DFT results

* interstitial H near the interface of amorphous ZrO2 on amorphous Al2O3, 4.2 Å into the amorphous ZrO2 from interface 2, bonded to 1 O at charge +1, bonded to 2 Zr at charge -2: TASK (remark: one site in one model; shallow levels aren't counted) equilibrium charge state for E_F = E_VBM of a-ZrO₂ 1 e, q(E_F = E_CBM), a-ZrO₂ -2 e
* an O vacancy with added 2 H near the interface of amorphous ZrO2 on amorphous SiO2, 0.3 Å into the amorphous ZrO2 from interface 1: r2SCAN (remark: one site in one model; shallow levels aren't counted; the passivant doesn't stay bonded at the defect; a nearby site is lower; a lower state of another sort isn't counted) equilibrium charge state for E_F = E_VBM of a-ZrO₂ 4 e, q(E_F = E_CBM), a-ZrO₂ -2 e